Simulation summary

amorphous phase of In-Ga-Zn-O with 1:1:4 cation stoichiometry, In atom (bonded to 5 O; 3.17 Å from the defect) at interstitial H (charge -1; as a hydroxyl; nearest metals Zn at 2.4 Å, Zn at 2.5 Å, Ga at 2.5 Å, Ga at 2.8 Å and In at 3.2 Å) | LAK on r2SCAN geometries (remark: such values missed their lab check, which had only other elements; a learned potential made the glass; it may ionize in a larger cell; metals trap two of the electrons, and in HSE06 such forms are almost never as stable as charge +1; includes a lasting rearrangement of the glass) | C_Q(¹¹⁵In): 158 MHz
OH-terminated amorphous SiO2 (4.1 OH nm⁻²), reaction O-H* + HfCl4 → O-HfCl3* + HCl at a full inhibitor layer of (3-aminopropyl)triethoxysilane (bound by APTES + H* → SiC7H18NO2* + C2H6O; 1.4 per nm²), in-plane cell area 1.45 nm², pressure of the gas 10 Pa | transition-state theory on ωB97M-V//r2SCAN+rVV10 (remark: not checked against measurements; from a constrained structure, not a true saddle; one patch of a glass that a learned potential made; the products lie above the transition state; the slab has a lower form; with estimated vibrations) | log10 of the net rate per site in s⁻¹ at 150 °C, for this reaction in the absence of competing ones: 4.2 | log10 of the net rate per site in s⁻¹ at 250 °C, for this reaction in the absence of competing ones: 4.1 | log10 of the net rate per site in s⁻¹ at 350 °C, for this reaction in the absence of competing ones: 4.1